{"compound": "Br-modified a-HfO₂ (O → 2 Br, 0.8 per nm²), initially bare", "system": "recoil ejection of HfBr from the surface, kick along the outward normal to the group HfBr as a whole with ligands that it shared with its neighbours, which has 5 Hf-O and 1 Br-Hf bonds to the surface and whose Hf lies 1.65 Å below the highest atom, 1.19 nm² cell at 0 K", "method": "r2SCAN+rVV10 on r2SCAN geometries", "remark": "not checked against measurements; a learned potential made the glass", "energy cost of removing a neutral HfBr group with both fragment and surface held rigid [eV]": 20.91}